First-principles data

reaction AlH(CH3)2* → AlH(CH3)* + CH3* on Al-terminated RuAl(100) precovered with 1.9 tmm per nm², 1.07 nm² cell, tmm: trimethylenemethane by optB88-vdW//rev-vdW-DF2 (remark: this method puts whole depositions too far uphill) → reaction energy with each species adsorbed separately 0.39 eV
Si(111) covered by 1 ML H (one per top Si atom), etch step (*Si)SiHF2 + H(g) → *Si• + SiH2F2(g) (H• breaking the last Si-Si back bond), in-plane supercell area: 1.15 nm2 by r2SCAN+rVV10 (remark: not checked against measurements) → E_rxn, isolated reactants to isolated products -1.07 eV, energy of the adsorbed products relative to the separated reactants, before desorption -1.26 eV, ΔE_des of the gaseous product 0.20 eV
the reaction Hf(Cp)* → Hf* + (Cp)* on Si-terminated HfSi(210) (axes b < c < a) by RPBE//rev-vdW-DF2 (remark: this method puts whole depositions too far uphill) → reaction energy with each species adsorbed separately 1.68 eV
α-cristobalite SiO2(101) with 4.9 single silanols per nm², reaction O-Si(OEt)3* + OH → O-Si(OEt)2(OCHMe)* + H2O (hydrogen abstraction by a radical; following O-H* + Si(OEt)4 → O-Si(OEt)3* + EtOH; the grafted Si is bonded to one O of the surface), 1.63 nm² cell by rev-vdW-DF2//r2SCAN+rVV10 (remark: not checked against measurements) → E(separated products) − E(separated reactants) -1.04 eV, energy of reaction with all products still adsorbed, relative to the isolated reactants -1.72 eV, volatile by-product desorption energy 0.68 eV
the reaction SiCl2I* → SiClI* + Cl* on Si-terminated Mo5Si3(110) by optB88-vdW//rev-vdW-DF2 (remark: not checked against measurements) → reaction energy with each species adsorbed separately -0.91 eV
otherwise clean Si(111)-2×2 with adatoms, reaction F* + H* → HF(g) (recombinative desorption) at an adatom and the nearest rest atom (Si-F and Ge-H), 1.54 nm² cell by rev-vdW-DF2//r2SCAN+rVV10 (remark: not checked against measurements) → ΔE to the non-interacting products (reaction energy) 2.17 eV, reaction energy with products still adsorbed 1.86 eV, energy of desorption of the gaseous product 0.30 eV
the reaction HCOOH* → COOH* + H* on Ir(111) precovered with 3.9 CO per nm², 1.03 nm² cell by RPBE//rev-vdW-DF2 (remark: not checked against measurements) → reaction energy with each species adsorbed separately -0.30 eV
SiHCl3(ad) → SiHCl2(ad) + Cl(ad) on Co/Si-terminated CoSi(100) precovered with CO at 3.4 × 10¹⁴ cm⁻², periodic surface cell of 1.17 square nanometres by optB88-vdW//rev-vdW-DF2 (remark: not checked against measurements; an adsorbed state may be short-lived) → reaction energy with each species adsorbed separately -0.26 eV
the reaction Rh(MeCp)(chd)* → Rh(cyclo[CH2CHCHCHCHCH])(MeCp)* + H* on Rh(100), chd: 1,3-cyclohexadiene by RPBE//rev-vdW-DF2 (remark: this method puts whole depositions too far uphill; an adsorbed state has a lower form, perhaps behind a barrier; a bond is so stretched that an adsorbate may be little more than its pieces) → reaction energy with each species adsorbed separately -1.76 eV
fluorinated wurtzite ZnO(0001), with 5.6 bridging F per nm², etch step *ZnF2 + *O + HF(g) + H2O(g) → *ZnF2-F + *O-H + H2O(g), where F is shared with Zn and Zn (HF splitting its H-F bond over ZnF2 and O, with H2O as the proton's relay), 1.08 nm² cell by rev-vdW-DF2//r2SCAN+rVV10 (remark: not checked against measurements; other bonds change too; the polar slab has an unscreened field; the product isn't quite the equation's) → E_rxn, isolated reactants to isolated products -0.57 eV, energy of the adsorbed products relative to the separated reactants, before desorption -1.58 eV, ΔE_des of the gaseous product 1.02 eV
the reaction TiI* → Ti* + I* on Al-terminated γ-TiAl(110) precovered with 17.5 Al per nm², 1.37 nm² cell by optB88-vdW//rev-vdW-DF2 (remark: this method puts whole depositions too far uphill) → reaction energy with each species adsorbed separately 0.67 eV
HCOOH(a) → CHOH(a) + O(a) on Ru(0001) precovered with 1.3 1,5-COD/nm², 1.59 nm² cell, cod: 1,5-cyclooctadiene by r2SCAN+rVV10//rev-vdW-DF2 (remark: not checked against measurements; an adsorbed state may be short-lived) → reaction energy with each species adsorbed separately -0.60 eV
CH3CH2OH* → CH2CH2OH* + H* on Mo(110) precovered with 1.7 C6H6/nm², periodic surface cell of 1.75 square nanometres by rev-vdW-DF2 (remark: not checked against measurements) → reaction energy with each species adsorbed separately -0.52 eV
La2Si2O7 glass, reaction Si-O + NH3 → Si-NH2 + H-O of one molecule with one Si-O bond, arithmetic mean across 2 typical bonds by r2SCAN on r2SCAN+rVV10 geometries (remark: the same calculation in r2SCAN+rVV10 missed its lab check on reaction energies; a learned potential made the glass; the search is unsure in glasses with a metal; at some sites the attacked bond doesn't fully break; at some sites it includes a lasting rearrangement of the glass) → Δ_rE relative to the infinitely separated molecule and glass, negative if exoergic 1.29 eV
CH3N(C)CHCH(O)N(CH3)CH3(ads) → CH3N(C)CHCH(O)N(CH2)CH3(ads) + H(ads) on the Co(0001) surface by r2SCAN+rVV10//rev-vdW-DF2 (remark: not checked against measurements) → reaction energy with each species adsorbed separately 0.07 eV
Ge(111) with a monolayer of H (one on each outermost Ge atom), etch step (*Ge)SiF3 → *GeF + SiF2(g) (SiF2 leaving), lateral cell size: 1.25 nm² by RPBE//r2SCAN+rVV10 (remark: not checked against measurements) → ΔE_rxn to the adsorbed (pre-desorption) products 2.36 eV
reaction Al(acac)I* → AlI* + acac* on Al-terminated NiAl(100), acac: acetylacetonate by r2SCAN+rVV10//rev-vdW-DF2 (remark: this method puts whole depositions too far uphill) → reaction energy with each species adsorbed separately 0.22 eV
the reaction Ni(CH2CHCH2)(CH2CHCH)* → Ni(CH2CHCH2)* + CH2CHCH* on Ni/Si-terminated NiSi(010) (axes b < a < c) by RPBE//rev-vdW-DF2 (remark: this method puts whole depositions too far uphill) → reaction energy with each species adsorbed separately -0.94 eV
the reaction AlH(CH3)2Cl* → Al(CH3)2Cl* + H* on Al/Cu-terminated η2-CuAl(001) (axes b < c < a) by rev-vdW-DF2 (remark: this method puts whole depositions too far uphill) → reaction energy with each species adsorbed separately 0.03 eV
the reaction Hf(HN(CH3)2)Cp(NH)* → HfCp(NH)* + HN(CH3)2* on Hf/N-terminated HfN(100) by RPBE//rev-vdW-DF2 (remark: this method puts whole depositions too far uphill) → reaction energy with each species adsorbed separately -0.63 eV
reaction AlH(N(CH3)3)* → AlH* + N(CH3)3* on Al/Cu-terminated θ-CuAl2(101) by optB88-vdW//rev-vdW-DF2 (remark: this method puts whole depositions too far uphill) → reaction energy with each species adsorbed separately 0.22 eV
CH2CO(ads) → CHCO(ads) + H(ads) on the Cu(111) surface by rev-vdW-DF2 (remark: not checked against measurements) → reaction energy with each species adsorbed separately -0.10 eV
dissociation of adsorbed NiI into adsorbed Ni and I on Al-terminated Ni2Al3(10-11) by rev-vdW-DF2 (remark: this method puts whole depositions too far uphill) → reaction energy with each species adsorbed separately 0.26 eV
a-Si:H (10% H, H12Si108 cell), reaction Si-H + NH3 → Si-NH2 + H2 of one molecule with one Si-H bond, for a typical Si–H bond of 1.5 Å, d(Si–H) = 1.50 Å and d(Si–Si) = 2.35, 2.36, 2.36 Å at the attacked Si, departing H coordinated to 1 Si by rev-vdW-DF2 on r2SCAN+rVV10 geometries (remark: the same calculation in r2SCAN+rVV10 missed its lab check on reaction energies; a learned potential made the glass; some cells of the glass have a lower form) → final-state energy relative to the free reactant molecule and pristine glass (by-product in the gas phase, negative if exoergic) 0.03 eV
reaction Zr(C2H5)Cl3* → Zr(C2H4)Cl3* + H* on Al-terminated D023-ZrAl3(110) by r2SCAN+rVV10//rev-vdW-DF2 (remark: this method puts whole depositions too far uphill) → reaction energy with each species adsorbed separately -0.03 eV
hydroxylated α-Al2O3(0001), with 5.1 terminal OH and 5.1 bridging OH per nm², reaction O-H* + AlCl3 → O-AlCl2* + HCl (first ligand exchange), computational cell spanning 1.37 nm^2 by rev-vdW-DF2//r2SCAN+rVV10 (remark: not checked against measurements) → E(separated products) − E(separated reactants) -1.35 eV
the reaction CCHCHCHC* → CCHCHCC* + H* on Al/Co-terminated CoAl(110) precovered with 13.2 Al per nm², 0.91 nm² cell by rev-vdW-DF2 (remark: not checked against measurements; the surface itself rearranges) → reaction energy with each species adsorbed separately 0.36 eV
the reaction H2O* + F* → HF* + OH* on Pt(111) by rev-vdW-DF2 (remark: not checked against measurements) → reaction energy with each species adsorbed separately 0.10 eV
Si28B6P4O75 glass (a borophosphosilicate with Si, B and P in the atomic proportions 14:3:2), reaction Si-O + HBr → Si-Br + H-O of one molecule with one Si-O bond, attack on Si bonded to 4 O, cleaving one typical 1.63 Å bond to O that bridges 2 Si at 141° by r2SCAN on r2SCAN+rVV10 geometries (remark: the same calculation in r2SCAN+rVV10 missed its lab check on reaction energies; the glass is a bond-switching model) → Δ_rE relative to the infinitely separated molecule and glass, negative if exoergic 1.20 eV
the reaction SiF3CH3* → SiF2CH3* + F* on Si/Ti-terminated C54-TiSi2(131) (axes a < b < c) by r2SCAN+rVV10//rev-vdW-DF2 (remark: not checked against measurements) → reaction energy with each species adsorbed separately -1.01 eV
surface reaction MoO2Cl2* + SiI3* → MoO2Cl* + SiClI3* on the Si-terminated (10-11) surface of hexagonal MoSi2 by rev-vdW-DF2 (remark: this method puts whole depositions too far uphill; the surface itself rearranges; an adsorbate has partly split) → reaction energy with each species adsorbed separately 0.97 eV
the reaction SiI2CH2CHCH2* → SiICH2CHCH2* + I* on Co/Si-terminated CoSi2(110) by r2SCAN+rVV10//rev-vdW-DF2 (remark: not checked against measurements; the surface itself rearranges) → reaction energy with each species adsorbed separately -0.20 eV